Calculated properties

formula & space group & case & functional & result & expt. \\
\hline
K2AgTeI & R-3m, #166 & - & HSE06 & calculated band gap 1.66 eV & - \\
CuClF & P21, #4 & - & r²SCAN & maximum local magnetic moment 0.63 μB; magnetisation μ_0M 0.00 T; ferromagnetic stabilization energy relative to the lowest competing magnetic order -56 meV per magnetic atom & - \\
Ba7Co2O10 & I4/mmm, #139 & - & r²SCAN & maximum local magnetic moment 2.65 μB; magnetisation μ_0M 0.00 T & - \\
La3Rh2Si3 & Cmcm, #63 & - & r²SCAN & formation enthalpy -0.90 eV atom⁻¹ & - \\
CaSO4 & Fmm2, #42 & gap: HSE06, wavelength: 589, thickness: 500 & r²SCAN with independent particles and HSE06's gap, at 589 nm & refractive index n (λ = 589 nm) 1.64; optical birefringence at 589 nm 0.041 & CaSO4 (anhydrite, Cmcm): refractive index 1.569 (at 589 nm), size of the birefringence 0.044 (at 589 nm) \\
TlAgZr2Se5 & P21/m, #11 & - & HSE06 & calculated band gap 1.22 eV & - \\
Fe2Ni3Pd3 & R-3m & - & r²SCAN & formation enthalpy -0.07 eV atom⁻¹ & - \\
Ca2Pt2Si & C2/c & - & r²SCAN & K_0 88 GPa & - \\
Na2CdPb & P63/mmc, #194 & - & r²SCAN & formation enthalpy -0.24 eV atom⁻¹ & - \\
Na2PdSb2 & Cmcm, #63 & - & r²SCAN+rVV10 & K_0 26 GPa & - \\
AcCoO3 & Pm-3m & - & r²SCAN & density 9.35 g/cm³; atomization energy per atom 5.90 eV atom⁻¹; N(E_F) 0.057 per eV per atom & - \\
AgGaCl4 & P-42c, #112 & - & HSE06 & calculated smallest direct band-gap energy E_g,dir 4.78 eV & - \\
Li4GeO3(O2) & Pm, #6 & - & r²SCAN & density 3.57 g/cm³; E_compound − E_competing phases 114 meV atom⁻¹; atomization energy per atom 4.26 eV atom⁻¹ & - \\
KNa(BH4)2 & R-3m & - & r²SCAN & density 1.24 g/cm³; E_compound − E_competing phases 1 meV atom⁻¹; atomization energy per atom 3.17 eV atom⁻¹ & - \\
AgAsO3 & R-3 & - & r²SCANh & calculated smallest direct band-gap energy E_g,dir 1.98 eV; density 6.49 g/cm³ & - \\
HfBeSi & P63/mmc & - & r²SCAN & density 8.52 g/cm³; E_compound − E_competing phases -89 meV atom⁻¹; atomization energy per atom 5.63 eV atom⁻¹; N(E_F) 0.119 per eV per atom & - \\